Calculated properties

Formula; Symmetry; Functional; Lattice parameter a [Å]; Lattice parameter b [Å]; c-axis lattice parameter [Å]; Density [g/cm³]; Nearest-neighbor distance averaged over all atoms [Å]
Pb3S2Se; Cm; DFT-PBE; 6.087; 18.24; 4.299; 7.513; 2.988